DFT results

When the initial uptake of tetrakis(dimethylamido)hafnium after the inhibitor (dimethylamino)trimethylsilane (100 Pa; a layer with a one-molecule gap in each cell wherever it stays) on clean W(110) vs. amorphous TiO2 with 4.1 OH/nm² (p_precursor = 10 Pa) is calculated with transition-state theory on optB88-vdW//r²SCAN+rVV10 (no better than guessing on published processes) (remark: r2SCAN+rVV10 missed its lab check on sticking probabilities; first steps on ideal surfaces, not a film's selectivity; one patch of a glass that a learned potential made; this approach missed its lab check on selectivity; uptake on TiO2 may be too low; uptake on W(110) may be too high), the log10 of the W(110)/TiO2 uptake rate ratio at 150 °C is 0.0 and the log10 of the W(110)/TiO2 uptake rate ratio at 250 °C is 0.3.